Simulation summary

TaC (tantalum carbide) (space group Fm-3m, #225), randomly placed N atoms on C sites, C-site fraction 6%, overall site fraction 2.9/100 by PBEsol => density 14.7 g cm⁻³, (V − V_perfect)/V_perfect at equal number of lattice sites (uncertainty ≥ 0.5 pp) -0.2 %